Simulation summary

r2SCAN ΔSCF gives a magnesium–vacancy defect pair (MgZn–VZn) in indium gallium zinc oxide (space group P2/m) (Ga and Zn ordered in rows, charge -2, atom: Ga with 5 O at 1.87 to 2.03 Å, 3.1 Å from the defect) (remark: such values missed their lab check, which had only other elements) a Ga 2p core-level binding energy shift from the defect-free crystal of -0.94 eV, an initial-state component of the gallium 2p XPS chemical shift, referenced to the defect-free host of -0.97 eV and a final-state contribution to the Ga 2p core-level shift relative to the perfect crystal of 0.03 eV.